DFT results

Crystal  Space group  Method  Incompressibility [GPa]
CuAu-ordered GaAs₀.₅P₀.₅  No. 115  revPBE  67
Bi2Sb2Se3Te3  Cm  PET-OMat-S (machine-learned potential)  14
Fe₃Ni₂Au₃  No. 10  PET-OMat-S (machine-learned potential)  143
ordered Mg₀.₅Zn₀.₅Se  No. 160  DFT (PBEsol)  55
ordered Mg₀.₇₅Zn₀.₂₅SiN₂  No. 166  SevenNet-l3i5 (machine-learned potential)  219
Hf2NbMo3N6  P-62m  PET-OMat-S (machine-learned potential)  312
LuYO3  Cm  DFT (PBEsol)  138
ordered Al₀.₇₅Ga₀.₂₅Sb₀.₂₅As₀.₇₅  No. 160  DFT (PBEsol)  66